compound  symmetry  method  lowest optical phonon at the zone centre (negative if imaginary) [cm⁻¹]
Sc3SiTe2  C2/m  DFT (PBEsol)  72.24